Calculated properties

Compound	Symmetry	Method	Mean atomic volume [Å3/atom]
MnRu2As	Fm-3m, No. 225	r²SCAN+rVV10	13.4
Ge2SSe	R-3m	DFT-PBEsol	20.2